At the PBE level, Hf1 O9 Pb3 Sn1 Zr1 in Cm (remark: doubtful: it includes the strain energy of another functional's geometry) shows an enthalpy of mixing ΔH<sub>mix</sub> from the Cm end members Pb<sub>3</sub>ZrSn<sub>2</sub>O<sub>9</sub> and Pb<sub>3</sub>ZrHf<sub>2</sub>O<sub>9</sub> of -4.810 meV atom⁻¹.